Computed values

Formula  Space group  System  Method  Density of states within about 0.4 eV of the Fermi level [states/eV per atom]
HfIr5Al4  P4/mmm  Ru substituting for Ir (13-fold site), 1 in 20  r2SCAN+D3(BJ)-ATM  0.195
orthorhombic WP2  -  Au substitutional on W, doped with 25% gold  GGA-PBEsol  0.325